DFT results

Task: estimate the DFT-PBEsol result for fcc Au symmetric tilt Σ5 (210)/[001] GB with F solute (one solute atom per 0.76 nm²) (remark: the same calculation in r2SCAN missed its lab check).
Answer: min E_seg vs. substitutional solute in bulk Au (E_seg < 0: segregation favored) -0.46 eV